Calculated properties

K2CdSnTeSeS2 [Cc] was studied in r2SCANh, where its electronic permittivity equals 4.46, its lowest optical vibration at Γ equals 26 cm⁻¹ and its highest vibration at Γ, with the longitudinal shift equals 348 cm⁻¹.

Within HSE06, on the structure from r2SCAN+U, inverse trirutile Cr2MoO6 is found to have an electronic permittivity of 6.50.

GaVO4 (gallium vanadate) [#12] was studied in r2SCAN+U, where its electronic permittivity equals 5.08, its lowest optical vibration at Γ equals 98 cm⁻¹, its highest vibration at Γ, with the longitudinal shift equals 1058 cm⁻¹, its lowest polar vibration equals 130 cm⁻¹ and its static birefringence equals 4.49.

Within B3LYP, TiO2 (titania) [#12] is found to have an electronic permittivity of 4.01, a lowest optical vibration at Γ of -27 cm⁻¹ and a highest vibration at Γ, with the longitudinal shift of 873 cm⁻¹. Experiment gives TiO2 (rutile, P42/mnm) an electronic permittivity of 7.

Within HSE06, CaLu2O4 [#10] is found to have an electronic permittivity of 3.35, a lowest optical vibration at Γ of 47 cm⁻¹ and a highest vibration at Γ, with the longitudinal shift of 585 cm⁻¹.

Within r2SCANh, ZnTa2O6 [R3] is found to have an electronic permittivity of 4.65, a lowest optical vibration at Γ of 107 cm⁻¹ and a highest vibration at Γ, with the longitudinal shift of 970 cm⁻¹.